When interstitial Ni in alpha-GeTe [R3m] is calculated with DFT-HSE06 (remark: a lower state may be missing; spin-orbit coupling matters here, and is left out; less sure for a partly filled d or f shell; this method missed its lab check), the (+/0) charge transition level above the VBM is 0.28 eV and the (+/0) charge transition level below the CBM is 0.45 eV.

When a Hg<sub>Zr</sub> center in monoclinic zirconium dioxide [P2<sub>1</sub>/c] (total magnetic moment 0 μB for q = 0 and 1 μB for q = -1, metastable configuration at q = 0) is calculated with DD-r²SCAN (remark: one charge is never the lowest (negative U)), the (0/-) charge transition level above the VBM is 1.19 eV and the (0/-) charge transition level below the CBM is 4.82 eV.

When Mo on Ga's site in wurtzite GaN [P63mc] is calculated with G0W0@r²SCAN + r²SCAN relaxation energies (remark: less sure for a partly filled d or f shell; an unsure finite-size correction; the host's gap may be too narrow; not converged with the cell's size; not checked against measurements), the (3+/2+) charge transition level above the VBM is 1.03 eV.

We ran HISS on an Ag<sub>Ga</sub> center in monoclinic gallium(III) oxide (Ga site with 6 O ligands, mean bond length 2.00 Å, net spin moment 1 μB when the charge is -1 and 0 μB when it is -2) (remark: this method missed its lab check) and found that its (-/2-) charge transition level above the VBM is 4.03 eV and its (-/2-) charge transition level below the CBM is 1.36 eV.

We ran DD-RSH-CAM + a hydrogenic model with r²SCAN's band mass on interstitial Si in Ta3N5 [Cmcm] (remark: a lower state may be missing; this method missed its lab check) and found that its (+/0) charge transition level above the VBM is 2.30 eV and its (+/0) charge transition level below the CBM is 0.00 eV.

When a Sn<sub>C</sub> center in 4H-silicon carbide (site 2b, first coordination shell 4 × Si, average site–Si distance 1.88 Å) is calculated with DFT-HSE06 (remark: the host's gap may be too narrow), the (2+/+) charge transition level above the VBM is 0.41 eV, the (2+/+) charge transition level below the CBM is 2.73 eV, the (+/0) charge transition level above the VBM is 0.90 eV and the (+/0) charge transition level below the CBM is 2.24 eV.

We ran DD-RSH-CAM on an Al<sub>i</sub> center in C-type yttria (remark: a lower state may be missing; the host's gap may be too wide; this method missed its lab check) and found that its (3+/2+) charge transition level above the VBM is 5.28 eV, its (3+/2+) charge transition level below the CBM is 1.80 eV, its (2+/0) charge transition level above the VBM is 6.01 eV and its (2+/0) charge transition level below the CBM is 1.07 eV.

When an Ir<sub>Ga</sub> center in InGaZnO<sub>4</sub> (IGZO) [P2/m] (no cation disorder, lowest-energy defect geometry at each charge) is calculated with DD-r²SCAN (remark: not checked against measurements), the (2+/+) charge transition level above the VBM is 1.70 eV, the dε(+2/+1)/dP, referenced to the VBM is -19 meV/GPa and the pressure derivative of the (+2/+1) level depth below the conduction-band minimum is 42 meV/GPa.

When interstitial Al in 2H-WS2 [P63/mmc] is calculated with HSE06 + a hydrogenic model with r²SCAN's band mass (remark: a lower state may be missing; this method missed its lab check), the (+/0) charge transition level above the VBM is 1.51 eV and the (+/0) charge transition level below the CBM is 0.08 eV.

When a H<sub>O</sub> center in anatase titania is calculated with r²SCAN with HSE06 band edges + a hydrogenic model with r²SCAN's band mass (remark: the host's gap is unsure; this method missed its lab check), the (+/0) charge transition level above the VBM is 3.63 eV and the (+/0) charge transition level below the CBM is 0.00 eV. In the lab, TiO2 (phase not stated) shows a defect level below the conduction band of 20 meV (for H, shallow donor).

We ran r²SCAN with HSE06 band edges on a Ru<sub>B</sub> center in Al<sub>7</sub>BN<sub>8</sub> [Cm] (ordered alloy) (remark: less sure for a partly filled d or f shell; the host's gap may be too narrow) and found that its (-/2-) charge transition level above the VBM is 4.11 eV and its (-/2-) charge transition level below the CBM is 0.97 eV.

We ran HISS on a Cr<sub>Al</sub> center in α-aluminum oxide (total spin moment of 3 μB in the 0 charge state and 4 μB in the -1 charge state) (remark: this method missed its lab check) and found that its (0/-) charge transition level above the VBM is 6.35 eV and its (0/-) charge transition level below the CBM is 3.10 eV.

We ran DFT-r2SCAN on an Os<sub>i</sub> center in silicon-I (most stable configuration of each charge state) and found that its (+/0) charge transition level above the VBM is 0.13 eV, its dε(+1/0)/dP, referenced to the VBM is -5 meV/GPa and its pressure derivative of the (+1/0) level depth below the conduction-band minimum is -13 meV/GPa. Measurements on Si (Fd-3m) find a defect level above the valence band of 0.3 eV (for Os, donor, interstitial (uncertain)).

We ran DFT-HSE06 on a Cr<sub>Hf</sub> center in m-hafnia (total spin moment of 1 μB in the +1 charge state and 2 μB in the 0 charge state) and found that its (+/0) charge transition level above the VBM is 0.73 eV and its (+/0) charge transition level below the CBM is 4.99 eV.

When Fe_Mo in free-standing monolayer 2H-MoTe<sub>2</sub> is calculated with rev-vdW-DF2 (remark: its spin or shape changed in this method; such values missed their lab check), the (2+/+) charge transition level above the VBM is -0.48 eV, the (2+/+) charge transition level below the CBM is 1.59 eV, the (+2/+1) transition level referenced to vacuum is -5.56 eV, the (+/0) charge transition level above the VBM is 0.24 eV, the (+/0) charge transition level below the CBM is 0.87 eV and the (+1/0) transition level referenced to vacuum is -4.84 eV.

When an Al<sub>i</sub> center in β-silicon nitride [P6<sub>3</sub>/m] is calculated with DD-RSH-CAM (remark: a lower state may be missing; an unsure finite-size correction; a charge may not be stable; the carriers may be the host's own; this method missed its lab check), the (4-/5-) charge transition level above the VBM is 6.19 eV and the (4-/5-) charge transition level below the CBM is 0.69 eV.

We ran DFT-HSE06 on a N<sub>i</sub> center in 2H-tungsten diselenide [P6<sub>3</sub>/mmc] (remark: a lower state may be missing; this method missed its lab check) and found that its (0/-) charge transition level above the VBM is 0.70 eV and its (0/-) charge transition level below the CBM is 0.81 eV.

When Ru on B's site in cubic BAs [F-43m] is calculated with G0W0@r²SCAN + r²SCAN relaxation energies (remark: less sure for a partly filled d or f shell; not converged with the cell's size; not checked against measurements), the (+/0) charge transition level above the VBM is 1.03 eV and the (0/-) charge transition level above the VBM is 1.72 eV.

When interstitial Si in zinc-blende SiGe [F-43m] (an ordered alloy, net spin 0 μB at charge +2 and 1 μB at charge +1) is calculated with DFT-r2SCAN (remark: it has rearranged away from the named sites; one charge is never the lowest (negative U); this method missed its lab check), the (2+/+) charge transition level above the VBM is 0.58 eV and the (2+/+) charge transition level below the CBM is 0.19 eV.

When a Ta<sub>i</sub> center in c-boron nitride is calculated with r²SCAN with HSE06 band edges (remark: a lower state may be missing; spin-orbit coupling matters here, and is left out; less sure for a partly filled d or f shell; an unsure finite-size correction; a charge may not be stable; the host's gap may be too narrow), the (3+/2+) charge transition level above the VBM is 1.88 eV and the (3+/2+) charge transition level below the CBM is 3.91 eV.

We ran r²SCAN+rVV10 + SOC on N_Se in free-standing monolayer 2H-MoSe<sub>2</sub> (remark: such values missed their lab check) and found that its (+/0) charge transition level above the VBM is -0.23 eV, its (+/0) charge transition level below the CBM is 1.69 eV, its (+1/0) transition level referenced to vacuum is -5.71 eV, its (0/-) charge transition level above the VBM is 0.69 eV, its (0/-) charge transition level below the CBM is 0.77 eV and its (0/-1) transition level referenced to vacuum is -4.79 eV.

When As on O's site in HfZrO4 [P-1] (an ordered alloy, on the 2i site with 1 Hf + 2 Zr + 1 O neighbours at a mean 2.20 Å) is calculated with r²SCAN with HSE06 band edges (remark: the host's gap may be too narrow; this method missed its lab check), the (3+/+) charge transition level above the VBM is 2.67 eV, the (3+/+) charge transition level below the CBM is 2.71 eV, the (+/-) charge transition level above the VBM is 3.42 eV and the (+/-) charge transition level below the CBM is 1.96 eV.

When a Co<sub>Zn</sub> center in wurtzite zinc(II) oxide [P6<sub>3</sub>mc] is calculated with DFT-HSE06 (remark: less sure for a partly filled d or f shell; the host's gap may be too narrow; this method missed its lab check), the (+/0) charge transition level above the VBM is 1.09 eV and the (+/0) charge transition level below the CBM is 1.45 eV.

When a Cd<sub>C</sub> center in C (carbon) [Fd-3m] is calculated with DFT-HSE06 (remark: not converged with the cell's size; the host's gap may be too narrow), the (-/2-) charge transition level above the VBM is 3.49 eV and the (-/2-) charge transition level below the CBM is 1.81 eV.